Calculated properties

- Al₂BiSbO₈ [Cmmm]: RPA@r2SCAN energy of formation -2.11 eV/atom
- BeInAlSe₂S₂ [C2]: DFT (LDA) energy of formation -0.85 eV/atom
- BaZn4GeSi2 [P4/mmm]: optB88-vdW energy of formation -0.18 eV/atom
- NbRuNiAl [P4mm]: DFT-r2SCAN energy of formation -0.45 eV/atom
- Mg2AsP3 [C2]: OFR2 energy of formation -0.39 eV/atom
- IrSn₂ [Fm3̄m]: MACE-MPA-0 (machine-learned potential) energy of formation -0.29 eV/atom
- BaNi₃Cu₂ [P6/mmm]: AM05 energy of formation 0.10 eV/atom
- Ti₂V₂C₃ [I4/mmm]: DFT-r2SCAN energy of formation -0.74 eV/atom